DFT results

titanium nitride (TiN) (space group Fm-3m), cleavage along a (100) plane doped with C at N sites, C at 2.79 atoms per nm² = 1 per 4 primitive cells of the plane, no net charge, fracture between atomic planes spaced 2.12 Å, Ti+N-terminated on both sides by r²SCAN+rVV10 on r²SCAN geometries (remark: not checked against measurements) -> change in work of separation per C solute atom vs. the undoped crystal, without surface relaxation 0.26 eV, maximum traction under rigid separation (estimated at the r2SCAN peak-traction opening) 34.4 GPa, relative change in peak traction compared with the pure crystal, estimated at the r2SCAN peak opening 1.4 %